formula & system & method & remark & result \\
\hline
reaction RuO(cymene)* → RuO* + cymene* on Ru(0001) & cymene: p-cymene & r2SCAN+rVV10//rev-vdW-DF2 & the same calculation in rev-vdW-DF2 missed its lab check; only an estimate, as no saddle converged & activation barrier from the adsorbed reactant 1.49 eV \\
In-Ga-Zn oxide (amorphous, 4:1:1 metal atomic ratio) & O atom (bonded to 2 In and 2 Zn at 1.97 to 2.29 Å), defect-free, quenched sample 2 & LAK on r2SCAN geometries & such values missed their lab check; a learned potential made the glass; the sign means little, as η is near 1 & quadrupole coupling C_Q of ¹⁷O -2.96 MHz \\
eighth transition state in the aqueous cleavage of the Si-N bond of Si(NH2)3-NHSi(OH)3 (a cluster model of silicon nitride) by water (helped by H3PO4) & 3 further explicit waters, etchant at 1 mol/L, associative path; at this point: H transfer & B3LYP-D4/C-PCM & - & Si-N distance (bond to the leaving group) 1.811 Å; magnitude of the imaginary frequency 996 cm-1 \\
monoclinic hafnium dioxide & point defect C$_{Hf}$, neutral, C relaxed off the site, like an interstitial beside a vacancy, 1e20 defects/cm³ & HSE06 (partly with r2SCAN force constants) + T-matrix and Boltzmann transport & the same calculation in r2SCAN missed its lab check; the host's anharmonic force constants fit less well than usual & mean phonon-defect scattering rate from the force-constant change alone (1.5 THz) 16 ns⁻¹; mean phonon-defect scattering rate from the force-constant change alone (2 THz) 63 ns⁻¹; mean phonon-defect scattering rate from the force-constant change alone (3 THz) 120 ns⁻¹; mean phonon-defect scattering rate from the force-constant change alone (4 THz) 110 ns⁻¹; mean phonon-defect scattering rate from the force-constant change alone (6 THz) 140 ns⁻¹; mean phonon-defect scattering rate from the force-constant change alone (8 THz) 140 ns⁻¹ \\
CO on Si-terminated tetragonal WSi$_{2}$(112) & - & rev-vdW-DF2 & - & zero-point energy change on adsorption 0.07 eV; net Bader charge on the adsorbate -0.43 e; work function change on adsorption (one adsorbate per 1.24 nm²) 0.20 eV; highest harmonic wavenumber of the adsorbate 1903 cm-1 \\
AlMe3 adsorbed on hydroxylated α-Al2O3(0001), with 15.3 bridging OH per nm² & coverage 0.73 per nm², intact & RPA+rSE@PBEsol//r2SCAN+rVV10 & not checked against measurements; counts from the monomer, though the vapour can be largely dimers & adsorption energy (negative if bound) -1.57 eV \\
reaction cyclo[C(CCH)CHCHCHCHCH]* → cyclo[C(CCH)CCHCHCHCH]* + H* on Mo(110) precovered with 10.7 O per nm² & 1.12 nm² cell & optB88-vdW//rev-vdW-DF2 & the same calculation in rev-vdW-DF2 missed its lab check on clean surfaces' barriers; the layer has a lower arrangement that the search missed; the layer rearranges into a higher form than its reference, and a lower one may exist & energy of the transition state less that on the clean surface, both relative to the gas 2.07 eV \\
monoclinic P21/c Hf$_{0.5}$Zr$_{0.5}$O$_{2}$ with uncompensated V_O on 3.12% of the O sites & clamped to the polar phase's (001) plane at 0% biaxial strain, in its own lowest orientation, one quasi-random Hf16Zr16O62 cell & DFT (PBEsol) & not checked against measurements & shortest edge of the pseudocubic cell 5.036 Å; middle edge of the pseudocubic cell 5.238 Å; longest edge of the pseudocubic cell 5.249 Å \\
[Co(H$_{2}$O)$_{6}$]²⁺ + C$_{5}$H$_{10}$NO$_{2}$S⁻ = [Co(C$_{5}$H$_{10}$NO$_{2}$S)(H$_{2}$O)$_{3}$]⁺ + 3 H$_{2}$O (aqueous) & ligand, in any protonation state: L-methioninate & r2SCAN-D4/SMD//B3LYP-D4 with no outer waters & the same calculation in ωB97M-V/SMD missed its lab check; the method's mean absolute error on like measurements is 8.8 log units & log10 of the binding constant at 25 °C 17.1 \\
gaseous IrH(PF3)4 & name: hydridotetrakis(trifluorophosphine)iridium & ωB97X-D3(BJ) & - & largest P-Ir-P angle 119 degrees \\
gaseous SO2Br2 & name: dibromodioxosulfur & ωB97M-V without VV10//ωB97X-D3(BJ) & - & dipole moment 2.22 D \\
gaseous Co(CH3O)(CO)2 & - & PBE0-D3(BJ)//ωB97X-D3(BJ) & the singlet is spin-contaminated, so the true gap may be twice this & energy of the singlet relative to the triplet 32.9 kJ/mol \\